Calculated properties

[N12] orthorhombic ordered Ba1.5Sr0.5ZrS2Te2 (space group #38): mixing enthalpy with respect to I4/mmm Ba2ZrS2Te2 and I4/mmm Sr2ZrS2Te2 = 2.524 meV per atom
[PBEsol] BaSrZrS2Te2 (space group Cmcm) (remark: doubtful: the cell and its end members may not have kept one structure): mixing enthalpy with respect to I4/mmm Ba2ZrS2Te2 and I4/mmm Sr2ZrS2Te2 = 3.141 meV per atom
[HSE06] orthorhombic ordered Ba0.5Sr1.5ZrS2Te2 (space group #38) (remark: doubtful: the cell and its end members may not have kept one structure): mixing enthalpy with respect to I4/mmm Ba2ZrS2Te2 and I4/mmm Sr2ZrS2Te2 = 2.540 meV per atom